Simulation summary

DFT-PBEsol gives the (0001) surface of Ti4SnC3 (space group P63/mmc) a specific surface energy of 2.04 J/m^2.
r2SCAN+rVV10 predicts that the (0001) Se2W surface (space group #187) has a specific surface energy of 0.12 J/m^2.
r2SCAN+rVV10 gives the (11-20) CrFeH2O4 surface (space group #160) a specific surface energy of 1.52 J/m^2.
r2SCAN+rVV10 gives the (001) S4Tm3 surface (space group #47) a specific surface energy of 0.76 J/m^2.
DFT-r2SCAN gives the (110) RuTcY surface (space group #74) a specific surface energy of 2.05 J/m^2.
DFT-r2SCAN gives the (013) BCoW surface (space group #62) (spin-unpolarized) a specific surface energy of 3.72 J/m^2.
DFT-r2SCAN predicts that the (130) AgGaS2 surface (space group #26) has a specific surface energy of 0.35 J/m^2.
DFT-r2SCAN predicts that the (102) surface of AgZn2AlTe4 (space group I-42m) has a specific surface energy of 0.33 J/m^2.
DFT-r2SCAN gives the (211) surface of NaGdMnTiO6 (space group Pc) a specific surface energy of 1.32 J/m^2.
DFT-r2SCAN predicts that the (11-20) RhRu3Sc3Sn surface (space group #166) has a specific surface energy of 2.00 J/m^2.
DFT-PBEsol gives the (001) Ca5RhSm2 surface (space group #11) a specific surface energy of 0.54 J/m^2.
DFT-r2SCAN gives the (101) surface of HoScNi (space group Pnma) (no spin) a specific surface energy of 1.38 J/m^2.
DFT-r2SCAN predicts that the (102) Fe3Ir3Rh2 surface (space group #123) has a specific surface energy of 2.54 J/m^2.
DFT-r2SCAN predicts that the (100) surface of LaLuTi2O5S2 (space group I4mm) has a specific surface energy of 1.00 J/m^2.
DFT-PBEsol gives the (10-13) BaBe4Mg surface (space group #191) a specific surface energy of 0.89 J/m^2.
r2SCAN+rVV10 predicts that the (211) Cl6GeRb2 surface (space group #225) has a specific surface energy of 0.26 J/m^2.
DFT-r2SCAN gives the (0001) B3Lu3N surface (space group #164) a specific surface energy of 1.39 J/m^2.
DFT-r2SCAN predicts that the (20-21) C3V2W surface (space group #194) has a specific surface energy of 3.05 J/m^2.
r2SCAN+rVV10 gives the (112) Ag3CdIn4 surface (space group #139) a specific surface energy of 0.68 J/m^2.
DFT-r2SCAN gives the (010) surface of CaMg2(CO3)3 (space group Cc) a specific surface energy of 1.28 J/m^2.
DFT-r2SCAN gives the (211) Ag3HgPd4 surface (space group #47) a specific surface energy of 1.14 J/m^2.
DFT-r2SCAN gives the (201) GeNa2S3Sn surface (space group #8) a specific surface energy of 0.30 J/m^2.
r2SCAN+D4 gives the (10-10) Mo6W surface (space group #166) a specific surface energy of 3.45 J/m^2.
DFT-r2SCAN predicts that the (11-26) surface of Ti3ON (space group R-3) has a specific surface energy of 2.08 J/m^2.